Simulation summary

According to PBE, the (100) face of SnSb (tin antimonide) [I-4m2, no. 119] (9.1 Å thin film) has a surface energy of 0.28 J/m². At the rev-vdW-DF2 level, the (100) face of Zr2Au intermetallic [I4/mmm, no. 139] (9.9 Å thin film) (remark: doubtful: it includes the strain energy of another functional's geometry) shows a surface energy of 1.97 J/m². According to r2SCAN, the (001) surface of Si2C [Fd-3m] (6.1 Å film) has a surface energy of 0.64 J/m². At the PBEsol level, the (010) face of beta-gallium sesquiselenide (11.7 Å thin film) shows a surface energy of 0.40 J/m². According to PBE, the (110) face of NiSi2 (nickel disilicide) [Fm-3m, no. 225] (5.7 Å thin film) (remark: doubtful: it includes the strain energy of another functional's geometry) has a surface energy of 1.30 J/m². At the r2SCAN level, the (11-20) face of TaWN2 (tantalum tungsten nitride) [P3m1, no. 156] (4.5 Å thin film) (remark: doubtful: it includes the strain energy of another functional's geometry) shows a surface energy of 1.36 J/m². According to MACE-MPA-0 (machine-learned potential), the (11-20) face of NiAl (nickel monoaluminide) [R-3m, no. 166] (4.1 Å thin film) has a surface energy of 1.63 J/m². At the PBEsol level, the (010) surface of GeSi4C [Imm2] (3.6 Å film) shows a surface energy of 0.99 J/m². At the PBE level, the (11-20) surface of Fe2SeTe [P-6m2] (5.8 Å film) (remark: doubtful: it includes the strain energy of another functional's geometry) shows a surface energy of 0.98 J/m². At the PBE level, the (11-20) face of ordered AlAs0.5Sb0.5 [R3m, no. 160] (12.7 Å thin film) shows a surface energy of 0.55 J/m². According to optB88-vdW, the (010) face of AlGa2NAs2 [Imm2, no. 44] (7.7 Å thin film) (remark: doubtful: it includes the strain energy of another functional's geometry) has a surface energy of 0.68 J/m². At the r2SCAN level, the (100) face of TiVO4 (titanium vanadium oxide) [I-4m2, no. 119] (3.8 Å thin film) (remark: doubtful: it includes the strain energy of another functional's geometry) shows a surface energy of 0.54 J/m². According to PBE, the (11-20) face of w-boron nitride [P63mc, no. 186] (5.1 Å thin film) has a surface energy of 2.09 J/m². At the PBEsol level, the (11-20) face of ordered Ga0.2Al0.8P [R3m, no. 160] (7.7 Å thin film) shows a surface energy of 0.95 J/m². At the SevenNet-l3i5 (machine-learned potential) level, the (10-10) face of wurtzite magnesium monoxide (5.7 Å thin film) shows a surface energy of 1.19 J/m². Measurements on MgO (Fm-3m) find a mean surface energy of 1.04 J/m² (powder, smoke particles, heat of solution). At the PBE level, the (100) face of marcasite-type iron diselenide [Pnnm, no. 58] (4.7 Å thin film) (remark: doubtful: it includes the strain energy of another functional's geometry) shows a surface energy of 1.79 J/m². At the PET-MAD-S 1.6 (machine-learned potential) level, the (111) face of bcc molybdenum (8.1 Å thin film) shows a surface energy of 3.35 J/m². As measured, Mo (Im-3m) has a mean surface energy of 1.96 J/m² (solid at melting point). According to PBE, the (11-20) face of ZnPtAs2 (zinc platinum arsenide) [R3m, no. 160] (8.0 Å thin film) (remark: doubtful: it includes the strain energy of another functional's geometry) has a surface energy of 0.00 J/m². At the r2SCAN level, the (100) surface of FeB-type HfSi [Pnma] (13.7 Å film) (remark: doubtful: it includes the strain energy of another functional's geometry) shows a surface energy of 2.64 J/m². At the PBE+D3 level, the (100) surface of PbSn3O8 [Cmmm] (6.8 Å film) (remark: doubtful: it includes the strain energy of another functional's geometry) shows a surface energy of 1.09 J/m². At the PBEsol level, the (11-20) face of CoNiAs2 (cobalt nickel arsenide) [P-3m1, no. 164] (9.0 Å thin film) (remark: doubtful: it includes the strain energy of another functional's geometry) shows a surface energy of 1.27 J/m². At the revPBE level, the (100) face of rutile (titanium(IV) oxide) (4.6 Å thin film) (remark: doubtful: it includes the strain energy of another functional's geometry) shows a surface energy of 0.44 J/m². When TiO2 (rutile, P42/mnm) is measured, the mean surface energy is 2.2 J/m² (anhydrous surface). According to MACE-MPA-0 (machine-learned potential), the (11-20) face of ordered Cd0.5Hg0.5S0.5Se0.5 [R3m, no. 160] (4.2 Å thin film) has a surface energy of 0.15 J/m². At the LDA level, the (11-20) surface of α-Ti [P63/mmc] (8.8 Å film) (remark: doubtful: it includes the strain energy of another functional's geometry) shows a surface energy of 2.20 J/m². In the lab, Ti (P63/mmc) shows a mean surface energy of 1.7 J/m².